crystal  symmetry  system  functional  remark  result
orthorhombic Si2N2O  Cmc21  Al–F complex (AlSi–FO), q = 0  DFT (r2SCAN)  such values missed their lab check  initial-state ΔEB(N 1s), defective minus perfect crystal, for a single atom 2.2 Å from the defect centre (lower signed value of 2 site types there) -0.74 eV; N 1s BE(defective) − BE(pristine), initial state only, 2-atom mean for the higher-valued of 2 kinds of site at 2.2 Å from the defect centre -0.68 eV; defect-induced change in the 2p binding energy of one silicon atom 2.5 Å from the center of the defect (initial-state model, relative to the perfect crystal) 0.87 eV; defect-induced change in the 2p binding energy of one silicon atom 3.1 Å from the center of the defect (initial-state model, relative to the perfect crystal) -0.23 eV; mean initial-state Si 2p binding energy shift of 2 atoms at 3.3 Å from the defect centre, relative to the pristine crystal -0.27 eV; mean initial-state N 1s binding energy shift of 2 atoms at 3.3 Å from the defect centre, relative to the pristine crystal 0.45 eV
AlN  -  Hf–Mg complex (HfAl–MgAl), q = 0  DFT (r2SCAN)  such values missed their lab check  defect-induced change in the 1s binding energy of one nitrogen atom 1.3 Å from the center of the defect (initial-state model, relative to the perfect crystal) -0.13 eV; defect-induced change in the 1s binding energy of one nitrogen atom 2.0 Å from the center of the defect (initial-state model, relative to the perfect crystal) -0.20 eV; mean initial-state N 1s binding energy shift of 2 atoms at 2.6 Å from the defect centre, relative to the pristine crystal 0.27 eV; mean initial-state N 1s binding energy shift of 2 atoms at 3.1 Å from the defect centre, relative to the pristine crystal -0.79 eV; defect-induced change in the 1s binding energy of one nitrogen atom 3.4 Å from the center of the defect (initial-state model, relative to the perfect crystal) 0.47 eV; defect-induced change in the 1s binding energy of one nitrogen atom 4.3 Å from the center of the defect (initial-state model, relative to the perfect crystal) 0.07 eV
h-BN  P63/mmc  N on B's site next to Si on B's site, at the measured lattice, charge +1  DFT (r2SCAN)  such values missed their lab check  defect-induced change in the 1s binding energy of one nitrogen atom 2.8 Å from the center of the defect (initial-state model, relative to the perfect crystal) 2.73 eV
GaN  -  B–Ca complex (BGa–CaGa), q = -1  DFT (r2SCAN)  such values missed their lab check  defect-induced change in the 1s binding energy of one nitrogen atom 1.1 Å from the center of the defect (initial-state model, relative to the perfect crystal) -0.99 eV; defect-induced change in the 1s binding energy of one nitrogen atom 2.2 Å from the center of the defect (initial-state model, relative to the perfect crystal) -1.16 eV; mean initial-state N 1s binding energy shift of 2 atoms at 2.7 Å from the defect centre, relative to the pristine crystal 0.06 eV; mean initial-state N 1s binding energy shift of 2 atoms at 3.0 Å from the defect centre, relative to the pristine crystal -1.50 eV; defect-induced change in the 1s binding energy of one nitrogen atom 3.6 Å from the center of the defect (initial-state model, relative to the perfect crystal) -1.17 eV